Computed values

a-GaZnO (Ga:Zn = 5:1), mean spectrum of 64 random O atoms, 1 eV-broadened spectrum of the pristine material, energy-calibrated to the exp. ZnO peak by r2SCAN with half a core hole (remark: such values missed their lab check; a learned potential made the glass) → leading-edge position of the O K-edge XAS at σ$_{abs}$ = 0.25 Mb 532.77 eV, absorption-weighted mean photon energy ⟨E⟩ at the O K edge from 528 to 548 eV 539.31 eV, O K-edge NEXAFS peak energy (sole peak) 535.6 eV
a-InGaO (In:Ga = 1:2), O atom (neighbours Ga at 1.84 Å (which has 4 O), In at 2.07 Å (5 O), In at 2.16 Å (6 O)), sample 7, generated by quenching, no defect introduced, smeared by 1 eV, energy axis anchored to the peak position measured for ZnO by r2SCAN with a full core hole (remark: such values missed their lab check; a learned potential made the glass) → leading-edge position of the O K-edge XAS at σ$_{abs}$ = 0.25 Mb 531.94 eV, absorption-weighted mean photon energy ⟨E⟩ at the O K edge from 528 to 548 eV 538.43 eV, energy position of peak 1 of 4 in the O K-edge X-ray absorption near-edge structure 533.7 eV, E$_{peak}$ (O K-edge XAS, 2nd of 4 peaks) 537.4 eV, photon energy at the 3rd of 4 O K-edge absorption maxima 539.5 eV, position of the 4th of 4 absorption peaks at the O K edge 544.5 eV
a-InGaO (In:Ga = 2:1), O atom (neighbours Ga at 1.93 Å (which has 5 O), In at 2.13 Å (5 O), In at 2.14 Å (5 O); 2.8 Å from the defect) at an O vacancy (charge 0; the missing O was bonded to 2 In and 1 Ga; nearest metals Ga at 1.7 Å, In at 1.9 Å, In at 2.4 Å, In at 3.0 Å and Ga at 3.1 Å), broadened by 1 eV, energy scale aligned to the experimental peak of ZnO by r2SCAN with a full core hole (remark: such values missed their lab check; a learned potential made the glass) → leading-edge position of the O K-edge XAS at σ$_{abs}$ = 0.25 Mb 531.04 eV, absorption-weighted mean photon energy ⟨E⟩ at the O K edge from 528 to 548 eV 538.67 eV, energy position of peak 1 of 4 in the O K-edge X-ray absorption near-edge structure 533.8 eV, E$_{peak}$ (O K-edge XAS, 2nd of 4 peaks) 537.6 eV, photon energy at the 3rd of 4 O K-edge absorption maxima 540.8 eV, position of the 4th of 4 absorption peaks at the O K edge 547.0 eV
a-GaZnO (Ga:Zn = 2:1), O atom (neighbours Ga at 1.90 Å (which has 4 O), Ga at 1.93 Å (5 O), Zn at 2.05 Å (6 O), Zn at 2.12 Å (4 O)), sample 1, generated by quenching, no defect introduced, smeared by 1 eV, energy axis anchored to the peak position measured for ZnO by r2SCAN with a full core hole (remark: such values missed their lab check; a learned potential made the glass) → leading-edge position of the O K-edge XAS at σ$_{abs}$ = 0.25 Mb 532.84 eV, absorption-weighted mean photon energy ⟨E⟩ at the O K edge from 528 to 548 eV 538.87 eV, energy position of peak 1 of 5 in the O K-edge X-ray absorption near-edge structure 534.7 eV, E$_{peak}$ (O K-edge XAS, 2nd of 5 peaks) 537.0 eV, photon energy at the 3rd of 5 O K-edge absorption maxima 539.4 eV, position of the 4th of 5 absorption peaks at the O K edge 542.1 eV
amorphous In-Ga-Zn oxide (In:Ga:Zn = 2:1:2), O atom (neighbours Ga at 1.91 Å (which has 5 O), In at 2.13 Å (5 O), Zn at 2.17 Å (4 O), In at 2.30 Å (6 O)), defect-free, quenched sample 7, 1 eV broadening, energy scale calibrated to ZnO's measured peak by r2SCAN with a full core hole (remark: such values missed their lab check; a learned potential made the glass) → leading-edge position of the O K-edge XAS at σ$_{abs}$ = 0.25 Mb 532.00 eV, absorption-weighted mean photon energy ⟨E⟩ at the O K edge from 528 to 548 eV 538.25 eV, energy position of peak 1 of 2 in the O K-edge X-ray absorption near-edge structure 534.6 eV, E$_{peak}$ (O K-edge XAS, 2nd of 2 peaks) 538.4 eV
a-GaZnO (Ga:Zn = 1:1), O atom (neighbours Ga at 1.84 Å (which has 4 O), Zn at 1.99 Å (5 O), Zn at 2.05 Å (4 O), Zn at 2.11 Å (4 O)), sample 7, generated by quenching, no defect introduced, smeared by 1 eV, energy axis anchored to the peak position measured for ZnO by r2SCAN with half a core hole (remark: such values missed their lab check; a learned potential made the glass) → leading-edge position of the O K-edge XAS at σ$_{abs}$ = 0.25 Mb 532.38 eV, absorption-weighted mean photon energy ⟨E⟩ at the O K edge from 528 to 548 eV 539.12 eV, energy position of peak 1 of 2 in the O K-edge X-ray absorption near-edge structure 535.9 eV, E$_{peak}$ (O K-edge XAS, 2nd of 2 peaks) 542.3 eV
amorphous InGaZnO4 of low density (4.75 g/cm³), O atom (neighbours Ga at 1.85 Å (which has 4 O), Ga at 1.86 Å (4 O), Ga at 1.97 Å (4 O)), defect-free, quenched sample 8, 1 eV broadening, energy scale calibrated to ZnO's measured peak by r2SCAN with a full core hole (remark: such values missed their lab check; a learned potential made the glass) → leading-edge position of the O K-edge XAS at σ$_{abs}$ = 0.25 Mb 532.79 eV, absorption-weighted mean photon energy ⟨E⟩ at the O K edge from 528 to 548 eV 538.75 eV, energy position of peak 1 of 2 in the O K-edge X-ray absorption near-edge structure 535.1 eV, E$_{peak}$ (O K-edge XAS, 2nd of 2 peaks) 539.9 eV
amorphous indium gallium zinc oxide with an atomic ratio of In:Ga:Zn = 3:2:1, O atom (neighbours Ga at 1.82 Å (which has 4 O), Zn at 2.05 Å (4 O), Zn at 2.12 Å (5 O), In at 2.18 Å (5 O); 2.57 Å from the defect) at an O vacancy (charge 0; the missing O was bonded to 2 In and 1 Ga; nearest metals In at 1.7 Å, In at 1.8 Å, Ga at 2.4 Å, In at 3.0 Å and Ga at 3.4 Å), broadened by 1 eV, energy scale aligned to the experimental peak of ZnO by r2SCAN with a full core hole (remark: such values missed their lab check; a learned potential made the glass) → leading-edge position of the O K-edge XAS at σ$_{abs}$ = 0.25 Mb 532.10 eV, absorption-weighted mean photon energy ⟨E⟩ at the O K edge from 528 to 548 eV 538.58 eV, O K-edge NEXAFS peak energy (sole peak) 536.3 eV
amorphous Ga2O3, O atom (neighbours Ga at 1.87 Å (which has 4 O), Ga at 1.91 Å (4 O), Ga at 1.92 Å (3 O); 3.22 Å from the defect) at an O vacancy (charge 0; the missing O was bonded to 3 Ga; nearest metals Ga at 1.4 Å, Ga at 1.7 Å, Ga at 2.5 Å, Ga at 3.3 Å and Ga at 3.4 Å), 1 eV broadening, energy scale calibrated to ZnO's measured peak by r2SCAN with a full core hole (remark: such values missed their lab check; a learned potential made the glass) → leading-edge position of the O K-edge XAS at σ$_{abs}$ = 0.25 Mb 532.52 eV, absorption-weighted mean photon energy ⟨E⟩ at the O K edge from 528 to 548 eV 538.88 eV, energy position of peak 1 of 3 in the O K-edge X-ray absorption near-edge structure 534.0 eV, E$_{peak}$ (O K-edge XAS, 2nd of 3 peaks) 538.0 eV, photon energy at the 3rd of 3 O K-edge absorption maxima 546.3 eV
amorphous indium gallium zinc oxide with an atomic ratio of In:Ga:Zn = 2:1:1, O atom (neighbours Ga at 1.81 Å (which has 4 O), In at 2.08 Å (6 O)), sample 8, generated by quenching, no defect introduced, smeared by 1 eV, energy axis anchored to the peak position measured for ZnO by r2SCAN with a full core hole (remark: such values missed their lab check; a learned potential made the glass) → leading-edge position of the O K-edge XAS at σ$_{abs}$ = 0.25 Mb 531.37 eV, absorption-weighted mean photon energy ⟨E⟩ at the O K edge from 528 to 548 eV 538.41 eV, energy position of peak 1 of 3 in the O K-edge X-ray absorption near-edge structure 533.0 eV, E$_{peak}$ (O K-edge XAS, 2nd of 3 peaks) 537.4 eV, photon energy at the 3rd of 3 O K-edge absorption maxima 546.2 eV
amorphous In-Ga oxide (In:Ga = 1:5), O atom (neighbours Ga at 1.81 Å (which has 4 O), Ga at 1.96 Å (5 O), Ga at 1.98 Å (5 O)), defect-free, quenched sample 2, 1 eV broadening, energy scale calibrated to ZnO's measured peak by LAK with a full core hole on r2SCAN geometries (remark: such values missed their lab check; a learned potential made the glass) → leading-edge position of the O K-edge XAS at σ$_{abs}$ = 0.25 Mb 531.85 eV, absorption-weighted mean photon energy ⟨E⟩ at the O K edge from 528 to 548 eV 539.03 eV, energy position of peak 1 of 4 in the O K-edge X-ray absorption near-edge structure 533.6 eV, E$_{peak}$ (O K-edge XAS, 2nd of 4 peaks) 536.3 eV, photon energy at the 3rd of 4 O K-edge absorption maxima 538.5 eV, position of the 4th of 4 absorption peaks at the O K edge 540.5 eV
a-GaZnO (Ga:Zn = 1:2), O atom (neighbours Zn at 1.85 Å (which has 4 O), Zn at 1.88 Å (4 O), Zn at 1.89 Å (4 O)), sample 7, generated by quenching, no defect introduced, smeared by 1 eV, energy axis anchored to the peak position measured for ZnO by r2SCAN with half a core hole (remark: such values missed their lab check; a learned potential made the glass) → leading-edge position of the O K-edge XAS at σ$_{abs}$ = 0.25 Mb 531.40 eV, absorption-weighted mean photon energy ⟨E⟩ at the O K edge from 528 to 548 eV 539.06 eV, energy position of peak 1 of 2 in the O K-edge X-ray absorption near-edge structure 538.5 eV, E$_{peak}$ (O K-edge XAS, 2nd of 2 peaks) 545.4 eV
a-InZnO (In:Zn = 5:1), O atom (neighbours In at 2.14 Å (which has 6 O), In at 2.15 Å (7 O), In at 2.19 Å (6 O), In at 2.26 Å (5 O)), sample 6, generated by quenching, no defect introduced, smeared by 1 eV, energy axis anchored to the peak position measured for ZnO by r2SCAN with half a core hole (remark: such values missed their lab check; a learned potential made the glass) → leading-edge position of the O K-edge XAS at σ$_{abs}$ = 0.25 Mb 531.63 eV, absorption-weighted mean photon energy ⟨E⟩ at the O K edge from 528 to 548 eV 538.37 eV, energy position of peak 1 of 2 in the O K-edge X-ray absorption near-edge structure 533.3 eV, E$_{peak}$ (O K-edge XAS, 2nd of 2 peaks) 538.8 eV
amorphous Ga-Zn oxide (Ga:Zn = 1:5), O atom (neighbours Zn at 1.94 Å (which has 4 O), Zn at 1.97 Å (4 O), Zn at 2.03 Å (4 O), Zn at 2.07 Å (5 O)), defect-free, quenched sample 4, 1 eV broadening, energy scale calibrated to ZnO's measured peak by LAK with a full core hole on r2SCAN geometries (remark: such values missed their lab check; a learned potential made the glass) → leading-edge position of the O K-edge XAS at σ$_{abs}$ = 0.25 Mb 531.97 eV, absorption-weighted mean photon energy ⟨E⟩ at the O K edge from 528 to 548 eV 538.40 eV, energy position of peak 1 of 3 in the O K-edge X-ray absorption near-edge structure 535.1 eV, E$_{peak}$ (O K-edge XAS, 2nd of 3 peaks) 537.6 eV, photon energy at the 3rd of 3 O K-edge absorption maxima 542.8 eV
amorphous In-Zn oxide (In:Zn = 2:1), O atom (neighbours Zn at 1.95 Å (which has 4 O), In at 2.10 Å (5 O), In at 2.16 Å (6 O), In at 2.28 Å (6 O)), defect-free, quenched sample 3, 1 eV broadening, energy scale calibrated to ZnO's measured peak by r2SCAN with a full core hole (remark: such values missed their lab check; a learned potential made the glass) → leading-edge position of the O K-edge XAS at σ$_{abs}$ = 0.25 Mb 531.74 eV, absorption-weighted mean photon energy ⟨E⟩ at the O K edge from 528 to 548 eV 538.36 eV, energy position of peak 1 of 3 in the O K-edge X-ray absorption near-edge structure 533.6 eV, E$_{peak}$ (O K-edge XAS, 2nd of 3 peaks) 536.7 eV, photon energy at the 3rd of 3 O K-edge absorption maxima 546.6 eV
a-InZnO (In:Zn = 1:2), O atom (neighbours Zn at 1.97 Å (which has 4 O), Zn at 2.02 Å (4 O), Zn at 2.12 Å (5 O), In at 2.44 Å (6 O)), sample 3, generated by quenching, no defect introduced, smeared by 1 eV, energy axis anchored to the peak position measured for ZnO by LAK with a full core hole on r2SCAN geometries (remark: such values missed their lab check; a learned potential made the glass) → leading-edge position of the O K-edge XAS at σ$_{abs}$ = 0.25 Mb 531.26 eV, absorption-weighted mean photon energy ⟨E⟩ at the O K edge from 528 to 548 eV 538.21 eV, energy position of peak 1 of 3 in the O K-edge X-ray absorption near-edge structure 533.0 eV, E$_{peak}$ (O K-edge XAS, 2nd of 3 peaks) 538.5 eV, photon energy at the 3rd of 3 O K-edge absorption maxima 547.4 eV
amorphous In-Ga-Zn oxide (In:Ga:Zn = 1:1:2), random O atom, defect-free by r2SCAN with a full core hole (remark: such values missed their lab check; a learned potential made the glass) → mean O K-edge absorption onset over 64 sites (cross-section threshold 0.25 Mb, 1 eV broadening, calibrated to the measured ZnO peak) 532.07 eV, lowest site-resolved O K-edge NEXAFS onset (64 sites, threshold of 0.25 Mb, spectra broadened by 1 eV and calibrated to the experimental peak of ZnO) 530.75 eV, maximum O K-edge absorption onset over 64 sites (cross-section threshold 0.25 Mb, 1 eV broadening, calibrated to the measured ZnO peak) 533.10 eV, 1σ dispersion in the onset position of the oxygen K absorption edge over 64 sites 0.48 eV, average O K-edge XAS onset for the 5 atoms with 2 Ga and 1 Zn nearest neighbors (σ$_{abs}$ = 0.25 Mb, 1 eV broadening, calibrated against the measured peak of ZnO) 532.61 eV
amorphous indium gallium zinc oxide with an atomic ratio of In:Ga:Zn = 2:1:3, O atom (neighbours Zn at 1.89 Å (which has 5 O), Ga at 1.92 Å (4 O), Zn at 1.97 Å (4 O), In at 2.45 Å (6 O); 3.93 Å from the defect) at an O vacancy (charge +2; the missing O was bonded to 2 In, 1 Ga and 1 Zn; nearest metals In at 2.2 Å, Ga at 2.3 Å, In at 2.3 Å, Zn at 2.9 Å and Zn at 3.4 Å), broadened by 1 eV, energy scale aligned to the experimental peak of ZnO by r2SCAN with half a core hole (remark: such values missed their lab check; a learned potential made the glass; includes a lasting rearrangement of the glass) → leading-edge position of the O K-edge XAS at σ$_{abs}$ = 0.25 Mb 531.61 eV, absorption-weighted mean photon energy ⟨E⟩ at the O K edge from 528 to 548 eV 539.04 eV, energy position of peak 1 of 3 in the O K-edge X-ray absorption near-edge structure 533.1 eV, E$_{peak}$ (O K-edge XAS, 2nd of 3 peaks) 537.4 eV, photon energy at the 3rd of 3 O K-edge absorption maxima 543.7 eV
amorphous indium gallium zinc oxide with an atomic ratio of In:Ga:Zn = 3:1:1, O atom (neighbours Zn at 1.91 Å (which has 4 O), In at 2.04 Å (4 O), In at 2.11 Å (5 O); 2.33 Å from the defect) at an O vacancy (charge 0; the missing O was bonded to 2 In and 2 Zn; nearest metals Zn at 1.5 Å, In at 1.9 Å, In at 2.3 Å, Zn at 2.3 Å and Zn at 3.5 Å), broadened by 1 eV, energy scale aligned to the experimental peak of ZnO by LAK with a full core hole on r2SCAN geometries (remark: such values missed their lab check; a learned potential made the glass; it may ionize in a larger cell) → leading-edge position of the O K-edge XAS at σ$_{abs}$ = 0.25 Mb 531.04 eV, absorption-weighted mean photon energy ⟨E⟩ at the O K edge from 528 to 548 eV 538.44 eV, energy position of peak 1 of 3 in the O K-edge X-ray absorption near-edge structure 533.6 eV, E$_{peak}$ (O K-edge XAS, 2nd of 3 peaks) 539.5 eV, photon energy at the 3rd of 3 O K-edge absorption maxima 544.1 eV
a-InZnO (In:Zn = 1:5), O atom (of a hydroxyl; neighbours Zn at 1.94 Å (which has 4 O), Zn at 1.97 Å (4 O), Zn at 2.40 Å (4 O); H at 1.014 Å; 1.01 Å from the defect) at interstitial H (charge +1; as a hydroxyl; nearest metals Zn at 2.3 Å, Zn at 2.4 Å, Zn at 2.5 Å, Zn at 2.6 Å and Zn at 3.1 Å), broadened by 1 eV, energy scale aligned to the experimental peak of ZnO by r2SCAN with a full core hole (remark: such values missed their lab check; a learned potential made the glass) → leading-edge position of the O K-edge XAS at σ$_{abs}$ = 0.25 Mb 533.19 eV, absorption-weighted mean photon energy ⟨E⟩ at the O K edge from 528 to 548 eV 539.50 eV, energy position of peak 1 of 2 in the O K-edge X-ray absorption near-edge structure 536.4 eV, E$_{peak}$ (O K-edge XAS, 2nd of 2 peaks) 539.7 eV
amorphous indium gallium zinc oxide with an atomic ratio of In:Ga:Zn = 2:3:1, O atom (neighbours Ga at 1.82 Å (which has 4 O), Ga at 1.84 Å (4 O), In at 2.25 Å (6 O)), sample 3, generated by quenching, no defect introduced, smeared by 1 eV, energy axis anchored to the peak position measured for ZnO by r2SCAN with half a core hole (remark: such values missed their lab check; a learned potential made the glass) → leading-edge position of the O K-edge XAS at σ$_{abs}$ = 0.25 Mb 532.57 eV, absorption-weighted mean photon energy ⟨E⟩ at the O K edge from 528 to 548 eV 539.02 eV, energy position of peak 1 of 3 in the O K-edge X-ray absorption near-edge structure 535.2 eV, E$_{peak}$ (O K-edge XAS, 2nd of 3 peaks) 537.6 eV, photon energy at the 3rd of 3 O K-edge absorption maxima 539.3 eV
amorphous indium gallium zinc oxide with an atomic ratio of In:Ga:Zn = 1:4:1, O atom (neighbours Ga at 1.97 Å (which has 5 O), Ga at 1.99 Å (6 O), In at 2.16 Å (6 O), In at 2.17 Å (6 O)), sample 4, generated by quenching, no defect introduced, smeared by 1 eV, energy axis anchored to the peak position measured for ZnO by r2SCAN with a full core hole (remark: such values missed their lab check; a learned potential made the glass) → leading-edge position of the O K-edge XAS at σ$_{abs}$ = 0.25 Mb 532.19 eV, absorption-weighted mean photon energy ⟨E⟩ at the O K edge from 528 to 548 eV 539.11 eV, energy position of peak 1 of 3 in the O K-edge X-ray absorption near-edge structure 533.4 eV, E$_{peak}$ (O K-edge XAS, 2nd of 3 peaks) 541.6 eV, photon energy at the 3rd of 3 O K-edge absorption maxima 545.8 eV
amorphous indium gallium zinc oxide with an atomic ratio of In:Ga:Zn = 4:1:1, O atom (neighbours Ga at 1.92 Å (which has 4 O), In at 2.13 Å (6 O), In at 2.30 Å (6 O), In at 2.34 Å (6 O)), sample 6, generated by quenching, no defect introduced, smeared by 1 eV, energy axis anchored to the peak position measured for ZnO by r2SCAN with half a core hole (remark: such values missed their lab check; a learned potential made the glass) → leading-edge position of the O K-edge XAS at σ$_{abs}$ = 0.25 Mb 531.87 eV, absorption-weighted mean photon energy ⟨E⟩ at the O K edge from 528 to 548 eV 538.54 eV, energy position of peak 1 of 2 in the O K-edge X-ray absorption near-edge structure 533.9 eV, E$_{peak}$ (O K-edge XAS, 2nd of 2 peaks) 538.7 eV